r²SCAN run on carbon [Fd-3m], B interstitial at the 30° Shockley partial dislocation, Burgers vector 1/6⟨112⟩, line along ⟨110⟩, glide plane (111), core structure: glide set, with its core atoms paired along the line, one defect per 10.1 Å of line (remark: this method missed its lab check in Si; the core shifts or is rebuilt, so it depends on the defects' spacing) finished: binding energy to the dislocation (positive = attractive) for a mid-gap Fermi level, charge state 0 at the core and -1 in the bulk = 5.56 eV, segregation energy to the dislocation for charge state +1, sign chosen so that positive means attraction = 6.35 eV, segregation energy to the dislocation for charge state 0, sign chosen so that positive means attraction = 5.81 eV, segregation energy to the dislocation for charge state -1, sign chosen so that positive means attraction = 5.35 eV
HISS run on regular Hf atom (as a self-trapping site) near the interface of amorphous HfO2 on amorphous InGaZn4O7, 3.4 Å deep in the a-HfO2 layer measured from interface 2, bonded to 6 O (remark: one site in one model; shallow levels aren't counted) finished: equilibrium charge state over the entire bandgap of amorphous InGaZn4O7 = 0.00 e
HSE06 on r²SCAN+rVV10 geometries run on vacuum-separated Hf0.5Zr0.5O2 (001) slab containing 6 cation planes and constructed from the tetragonal structure (space group P42/nmc), indices based on a 3.6 × 3.6 × 5.2 Å unit cell, layered Hf/Zr ordering, 4 adsorbed H2O per face, 26 Å² surface cell (remark: not checked against measurements; it may have no barrier to the lower form; only metastable) finished: energy above the monoclinic bulk (space group P21/c), with H2O referenced to the free molecule at 0 K = -2.1 meV per cation
PBE0-D3(BJ)/SMD//B3LYP-D4 run on the aqueous cleavage of the Ti-O bond of TiF3-OSi(OH)3 (a cluster model of a silicate of Ti) by HCl, 3 further explicit waters, etchant at 1 mol/L, its parts already together, a path on which the metal first binds the new group (remark: this method missed its lab check; includes the metal's uptake of water; the metal may hold too few waters; forms with a further bridge, which can be much lower, were left out) finished: ΔG(separated reactants → reactant complex) at 25 °C = -24.9 kJ mol⁻¹, Gibbs energy of activation Δ‡G for TS1 measured from the isolated reactants (formation of the Ti-Cl bond, 25 °C) = 7.6 kJ mol⁻¹, Gibbs free energy of the first intermediate (bond intact, new non-water ligand on the metal) relative to the separated reactants at 25 °C = -21.5 kJ mol⁻¹, ΔG‡(TS2, H transfer) measured from the separated reactants at 25 °C = -13.5 kJ mol⁻¹, Gibbs free energy of the second intermediate (bond intact, new non-water ligand on the metal) relative to the separated reactants at 25 °C = -17.5 kJ mol⁻¹, free energy of the product complex with respect to the isolated reactants at 25 °C = -17.5 kJ mol⁻¹
HSE06//r²SCAN+rVV10 run on fluorinated anatase TiO2(001) (F_term = 4.7 nm⁻²) after exchanging 0.8 O nm⁻² for 2 F each, 1.28 nm² supercell (remark: a rebuilt layer, which a real surface needn't reach) finished: vacuum potential energy step change from the unmodified surface, relative to the deep-slab potential = 0.05 eV
r²SCAN on HSE06 geometries run on rutile tin dioxide, Y(Sn) center, charge 0, spin 1/2, about Cs symmetry, nucleus: Sn with 6 O at 2.06 to 2.08 Å, 3.63 Å from the atom with the most spin (remark: the isotropic part lacks core polarization) finished: Fermi contact term of the ¹¹⁹Sn hyperfine interaction = 25.3 MHz, anisotropic part (A∥ − a)/2 of the ¹¹⁹Sn hyperfine interaction = -0.39 MHz
DD-PBE0 on HSE06 geometries run on monoclinic ZrO2 [P21/c], Ni on Zr's site, charge +1, spin 1/2, about C1 symmetry, nucleus: Zr with 7 O at 2.03 to 2.47 Å, 2.47 Å from the atom with the most spin (remark: hardly checked against measurements for such a metal; a lower, rearranged state exists; the isotropic part is numerically unsure by about 3 MHz; the isotropic part lacks core polarization) finished: a_iso(⁹¹Zr) = 6.44 MHz
HSE06 run on gallium arsenide, Ir(Ga) center, charge +1, spin 1/2, about C3v symmetry, nucleus: Ga with 4 As at 2.45 to 2.46 Å, 8.07 Å from the atom with the most spin, mean of 3 alike (remark: sensitive to the k-mesh; rough, as it's sensitive to the k-mesh; the isotropic part lacks core polarization) finished: isotropic hyperfine parameter a(⁶⁹Ga) = 23.8 MHz, dipolar hyperfine coupling T(⁶⁹Ga) (A∥ = A_iso + 2T) = 1.00 MHz
r²SCAN run on a-Ga-Zn-O (cation ratio Ga:Zn = 2:1), O atom (bonded to 3 Ga; 2.95 Å from the defect) at interstitial H (charge +1; as a hydroxyl; nearest metals Ga at 2.5 Å, Ga at 2.6 Å, Ga at 2.7 Å, Zn at 2.9 Å and Ga at 2.9 Å) (remark: not checked against measurements; a learned potential made the glass; includes a lasting rearrangement of the glass; without the cell's charged background, about 0.2 eV higher per unit of positive charge; with the core hole its sign may differ) finished: O 1s binding energy shift without final-state effects, relative to the O average in the defect-free film = 0.65 eV, defect-induced initial-state shift in the O 1s binding energy of the same atom = 0.26 eV
HSE06 on r²SCAN geometries run on a-In-Ga-O (cation ratio In:Ga = 2:1), O atom (bonded to 2 In and 2 Ga; 3.75 Å from the defect) at an O vacancy holding two H (charge +2; as one H on metal and a hydroxyl; the missing O was bonded to 1 In and 2 Ga; nearest metals Ga at 1.8 Å, Ga at 2.0 Å, In at 2.6 Å, In at 3.3 Å and In at 3.3 Å) (remark: such values missed their lab check; a learned potential made the glass; includes a lasting rearrangement of the glass) finished: oxygen-17 quadrupolar coupling C_Q = -3.07 MHz
HSE06 (partly with r²SCAN force constants) + T-matrix run on ZnInGaO4 [R3m], Sb on Ga's site, ordered model, neutral (remark: not checked against measurements; the real, disordered material conducts heat much less well) finished: first (lowest) phonon-scattering resonance frequency, from phase shifts, whether sharp or broad = 1.5 THz
HSE06 at r²SCAN's lattice run on 4H-silicon carbide, Si(C)–F(C) center, 4H polytype, charge 0, C1 symmetry, atom: the defect's F, with 1 Si as neighbours finished: highest single-atom vibrational wavenumber with all other atoms frozen = 603 cm⁻¹
LAK on r²SCAN geometries run on a-In-Zn-O (cation ratio In:Zn = 1:1), O atom (bonded to 4 In; 3.01 Å from the defect) at an O vacancy with one H 4.6 Å away (charge -1; as H on metal; the missing O was bonded to 3 In and 1 Zn; the metals nearest to the vacant site are In at 1.7 Å, In at 2.3 Å, In at 2.5 Å, In at 2.5 Å and Zn at 3.5 Å) (remark: such values missed their lab check; a learned potential made the glass; it may ionize in a larger cell; metals trap two of the electrons, and in HSE06 such forms are almost never as stable as charge +1) finished: oxygen-17 quadrupolar coupling C_Q = 1.56 MHz
LAK on r²SCAN geometries run on amorphous In-Ga-Zn-O (In:Ga:Zn = 2:3:1), H atom (neighbours Ga at 1.65 Å (which has 4 O), Zn at 1.72 Å (3 O); nearest O at 2.53 and 2.58 Å) at an O vacancy with one H 2.0 Å away (charge -1; as H on metal; the missing O was bonded to 1 In and 2 Ga; the metals nearest to the vacant site are In at 1.5 Å, Ga at 2.0 Å, Ga at 2.6 Å, Zn at 3.3 Å and Ga at 3.4 Å) (remark: such values missed their lab check, which had only other elements; a learned potential made the glass; it may ionize in a larger cell; metals trap two of the electrons, and in HSE06 such forms are almost never as stable as charge +1) finished: C_Q(²H) = 0.086 MHz, quadrupolar asymmetry = 0.15
rev-vdW-DF2 run on bilayer of boron phosphide on WSSe (Se-W-S from the bottom) sliding from AbA Bc to AbA Ca stacking, site order bottom to top, uppercase = anion, coherently strained layers (remark: not checked against measurements; only one of the two stackings is stable, so it can't switch) finished: change in the vacuum-to-vacuum electric potential difference, top minus bottom = -8.3 mV, reversible 2D polarisation P⊥ (half the absolute change in perpendicular dipole moment per unit area) = 0.037 pC/m
HSE06 run on indium phosphide, Sc(In) center, most favourable atomic arrangement for each defect charge finished: defect relaxation volume for q = 0 = 1.3 Å³, slope of the defect formation energy versus biaxial strain in the (001) plane (tensile positive) for charge state 0 = -5 meV/%, formation energy change per unit tensile strain under [110] uniaxial stress, defect charge 0 = -2 meV/%
LAK on r²SCAN geometries run on amorphous In-Ga-Zn oxide (In:Ga:Zn = 1:4:1), Ga atom (bonded to 4 O; 3.92 Å from the defect) at interstitial H (charge -1; as a hydroxyl; nearest metals Ga at 2.4 Å, In at 2.7 Å, Ga at 3.0 Å, Ga at 3.3 Å and Ga at 3.4 Å) (remark: such values missed their lab check; a learned potential made the glass; metals trap two of the electrons, and in HSE06 such forms are almost never as stable as charge +1; includes a lasting rearrangement of the glass) finished: quadrupole interaction constant C_Q of the ⁷¹Ga nucleus = 14.9 MHz
HSE06 run on α-quartz SiO2 [P3221], Ge on Si's site next to S on O's site, charge +1, spin 1/2, about C1 symmetry, nucleus: O with 1 Si at 1.63 Å and 1 Ge at 1.72 Å, 3.0 Å from the atom with the most spin finished: p-projected spin magnetization within the atom's PAW sphere = 0.020 electrons
ωB97X-D3(BJ) run on gas-phase ligand exchange Hf(N(CH3)2)3Cp + SiH2Cl2 → Hf(N(CH3)2)2CpCl + SiH2ClN(CH3)2 finished: entropy of reaction at 298 K and 1 bar = 4.1 J/(mol K), zero-point vibrational energy contribution to the heat of reaction = 5.2 kJ mol⁻¹
PBEsol on HSE06 geometries run on beta-silicon nitride [P63/m], Mg(Si)–B(Si) center, charge 0, spin 1/2, about C1 symmetry, nucleus: N with 1 N at 1.44 Å, 1 Si at 1.85 Å and 1 Mg at 2.06 Å, with the most spin finished: a_iso(¹⁴N) = 20.6 MHz, nitrogen-14 anisotropic hyperfine parameter (A∥ − a)/2 = 31.1 MHz, ¹⁴N nuclear quadrupole coupling constant = -5.30 MHz, Voronoi atomic spin population ρ = 0.596 electrons
ωB97M-V/C-PCM//B3LYP-D4 run on water attack on cluster-modeled GeO2 (Ge(OH)3-OGe(OH)3) with Ge-O bond rupture in aqueous solution, extra explicit H2O: 4, medium: pure water, mechanism: associative (remark: this method missed its lab check; in ωB97M-V/SMD it lies below a neighboring minimum, so is no barrier from that side) finished: Gibbs energy of activation Δ‡G for TS1 measured from the isolated reactants (formation of the Ge-O bond, 25 °C) = 21.6 kJ mol⁻¹, ΔG‡(TS2, H transfer) measured from the separated reactants at 25 °C = 45.9 kJ mol⁻¹, TS3 free energy referenced to the free reactants (H transfer, 25 °C) = 40.5 kJ mol⁻¹, G_rel of the 4th TS (Ge–O bond-breaking step, 25 °C, separated reactants as reference) = 21.5 kJ mol⁻¹
r²SCAN with semicore states run on a-Ga-Zn-O (cation ratio Ga:Zn = 1:1), Zn atom (bonded to 4 O at 1.94 to 2.05 Å), defect-free, melt-quenched sample 5 (remark: such values missed their lab check; a learned potential made the glass) finished: QCC C_Q for Zn-67 = -7.8 MHz
r²SCAN+rVV10 run on (0001)-oriented wurtzite Al0.67Sc0.33N between short-circuited titanium-terminated TiN(111) electrodes, 8 cation planes thick, ordered alloy with zigzag chains of the rarer cation, rock-salt TiN strained to fit the film, single domain, with Ga in place of all the outermost cations at its top interface, at the top electrode (remark: this method missed its lab check; the electrode is strained by up to 5.6%; an interface reacted; carriers spilled into the film in r2SCAN+rVV10, so barriers and fields reflect a pinned band edge, not the interface; includes any change in the interface's bonding) finished: ferroelectric modulation of the electron barrier height (polarisation away from minus towards the electrode) = -1.37 eV, λ_eff of the electrode/film interface = -0.052 angstrom
rev-vdW-DF2 run on the reaction Ni(iPr-dad)2* → Ni(iPr-dad)* + iPr-dad* on Al-terminated Ni2Al3(10-11), iPr-dad: 1,4-diisopropyl-1,4-diazabutadiene (remark: this method puts whole depositions too far uphill; the surface itself rearranges) finished: surface reaction energy ΔE, each adsorbate in its own cell = -4.15 eV